When MoNbRuV [P4mm] is calculated with r2SCAN, the V quadrupolar coupling magnitude is 0.968 MHz, the highest NQR transition frequency for V is 0.207 MHz, the Mo-site Vzz is 6.08 ×10²¹ V/m², the EFG asymmetry parameter η at the Mo site is 0.00, the Mo quadrupolar coupling magnitude is 3.23 MHz and the highest NQR transition frequency for Mo is 0.970 MHz.

When Ni6ScSn6 [P6/mmm] is calculated with r2SCAN, the Ni quadrupolar coupling magnitude is 7.40 MHz and the highest NQR transition frequency for Ni is 4.12 MHz.

We ran r2SCAN on Ni2PtZn4 [I4/mmm] and found that its Zn quadrupolar coupling magnitude is 23.8 MHz and its highest NQR transition frequency for Zn is 6.50 MHz.

When Ni3ZrS3 [R-3] is calculated with r2SCAN, the Zr quadrupolar coupling magnitude is 2.52 MHz, the highest NQR transition frequency for Zr is 0.757 MHz, the S-site Vzz is -1.45 ×10²¹ V/m², the EFG asymmetry parameter η at the S site is 0.29, the S quadrupolar coupling magnitude is 2.44 MHz and the highest NQR transition frequency for S is 1.24 MHz.

When Ba2GeS10Sb4 [P42/mbc] is calculated with r2SCAN+rVV10, the Ge quadrupolar coupling magnitude is 8.31 MHz and the highest NQR transition frequency for Ge is 1.39 MHz.

We ran r2SCAN+rVV10 on C13H14MnNO3 [C2] and found that its Mn quadrupolar coupling magnitude is 52.3 MHz and its highest NQR transition frequency for Mn is 15.5 MHz.

We ran r2SCAN on AlCu2SSe2 [Cc] and found that its S quadrupolar coupling magnitude is 3.05 MHz and its highest NQR transition frequency for S is 1.56 MHz.

We ran r2SCAN on Cu3Mg2P [P63/mmc] and found that its Cu quadrupolar coupling magnitude is 12.9 MHz, its highest NQR transition frequency for Cu is 7.30 MHz and its P-site Vzz is 0.01 ×10²¹ V/m².

When CHf2Zn [R-3m] is calculated with r2SCAN, the Zn quadrupolar coupling magnitude is 27.6 MHz, the highest NQR transition frequency for Zn is 8.29 MHz, the C-site Vzz is 0.18 ×10²¹ V/m² and the EFG asymmetry parameter η at the C site is 0.00.

We ran r2SCAN+U on Cl4MnNa2 [Pbam] and found that its Mn quadrupolar coupling magnitude is 18.7 MHz and its highest NQR transition frequency for Mn is 5.28 MHz.

We ran r2SCAN on Pt8VZn2 [C2/m] and found that its Zn quadrupolar coupling magnitude is 6.57 MHz and its highest NQR transition frequency for Zn is 1.90 MHz.

We ran r2SCAN+rVV10 on CoPt2Rb2S4 [C2/m] and found that its Co quadrupolar coupling magnitude is 110 MHz, its highest NQR transition frequency for Co is 23.1 MHz, its S-site Vzz is 5.95 ×10²¹ V/m², its EFG asymmetry parameter η at the S site is 0.98, its S quadrupolar coupling magnitude is 9.98 MHz and its highest NQR transition frequency for S is 5.73 MHz.

When CoCuZr2 [P21/m] is calculated with r2SCAN, the Cu quadrupolar coupling magnitude is 19.5 MHz and the highest NQR transition frequency for Cu is 9.85 MHz.

We ran r2SCAN on CuGaSiTi [P4/nmm] and found that its Cu quadrupolar coupling magnitude is 0.597 MHz, its highest NQR transition frequency for Cu is 0.298 MHz, its Ga-site Vzz is -0.95 ×10²¹ V/m², its EFG asymmetry parameter η at the Ga site is 0.00, its Ga quadrupolar coupling magnitude is 3.91 MHz and its highest NQR transition frequency for Ga is 1.96 MHz.

We ran r2SCAN on B4NbTa2W [Amm2] and found that its Nb quadrupolar coupling magnitude is 21.8 MHz, its highest NQR transition frequency for Nb is 3.53 MHz, its W-site Vzz is 10.8 ×10²¹ V/m² and its EFG asymmetry parameter η at the W site is 0.25.

We ran r2SCAN+rVV10 on SrAg2SnSe2S2 [C2] and found that its S quadrupolar coupling magnitude is 18.9 MHz and its highest NQR transition frequency for S is 10.1 MHz.

We ran r2SCAN on In2Sr3Zn [Cmmm] and found that its In quadrupolar coupling magnitude is 19.3 MHz and its highest NQR transition frequency for In is 3.16 MHz.

When B4LuTa [Immm] is calculated with r2SCAN, the Ta quadrupolar coupling magnitude is 849 MHz, the highest NQR transition frequency for Ta is 181 MHz, the B-site Vzz is -0.34 ×10²¹ V/m², the EFG asymmetry parameter η at the B site is 0.97, the B quadrupolar coupling magnitude is 0.330 MHz and the highest NQR transition frequency for B is 0.189 MHz.

When CoP2V [Pmc21] is calculated with r2SCAN, the Co quadrupolar coupling magnitude is 30.9 MHz and the highest NQR transition frequency for Co is 6.62 MHz.

When Ga4Pd3Sr [P4/mmm] is calculated with r2SCAN, the Ga quadrupolar coupling magnitude is 10.8 MHz and the highest NQR transition frequency for Ga is 5.54 MHz.

When CoCuRbSe3 [P21/m] is calculated with r2SCAN, the Cu quadrupolar coupling magnitude is 18.8 MHz, the highest NQR transition frequency for Cu is 10.3 MHz, the Co-site Vzz is 1.31 ×10²¹ V/m², the EFG asymmetry parameter η at the Co site is 0.05, the Co quadrupolar coupling magnitude is 13.3 MHz and the highest NQR transition frequency for Co is 2.85 MHz.

When BaCu2Sb2Se6 [P-1] is calculated with r2SCAN+rVV10, the Cu quadrupolar coupling magnitude is 52.9 MHz, the highest NQR transition frequency for Cu is 26.8 MHz, the Sb-site Vzz is -13.3 ×10²¹ V/m², the EFG asymmetry parameter η at the Sb site is 0.87, the Sb quadrupolar coupling magnitude is 174 MHz and the highest NQR transition frequency for Sb is 47.1 MHz.

When AuRbS [Cmcm] is calculated with r2SCAN+rVV10, the S quadrupolar coupling magnitude is 20.2 MHz and the highest NQR transition frequency for S is 10.2 MHz.

We ran r2SCAN+U on MnAl2WO8 [Cmmm] and found that its Al quadrupolar coupling magnitude is 8.17 MHz, its highest NQR transition frequency for Al is 2.38 MHz, its W-site Vzz is 16.6 ×10²¹ V/m² and its EFG asymmetry parameter η at the W site is 0.39.